CaBeSn2P4 (space group I-4) by B3LYP -> theoretical electronic band gap 1.82 eV
K2CuP (potassium copper phosphide) (space group Cmcm) by hybrid DFT (HSE06) -> theoretical electronic band gap 1.89 eV